Simulation summary

F⁻-mediated splitting of Si(GeH₃)(SiH₃)(OH)-GeH₃ (SiGe model cluster) at its Si–Ge bond under aqueous conditions, associative pathway, 3 additional explicit waters, etchant concentration 1 mol/L by PBE0-D3(BJ)/SMD//B3LYP-D4 (remark: this method missed its lab check) → relative Gibbs energy of the pre-reactive complex (25 °C, separated reactants as zero) 18.1 kJ mol⁻¹, free energy of intermediate 1 (adduct) at 25 °C with respect to the separated reactants 35.5 kJ mol⁻¹, second-intermediate free energy referenced to the free reactants (bond broken, entering group bonded to the centre, 25 °C) 41.2 kJ mol⁻¹, relative Gibbs energy of the third transition state (hydrogen transfer, 25 °C, separated reactants = 0) 45.4 kJ mol⁻¹, Gibbs free energy of the product complex relative to the separated reactants at 25 °C -23.5 kJ mol⁻¹